First-principles data

| Crystal | Space group | Theory | Remark | Enthalpy of formation [eV/atom] |
|---|---|---|---|---|
| KLu2TaO6 | C2/m | r²SCAN+D3(BJ) | doubtful: it includes the strain energy of another functional's geometry | -3.37 |
| Pd2AlGaTe8 | P-1 | PET-OMat-S (machine-learned potential) | - | -0.28 |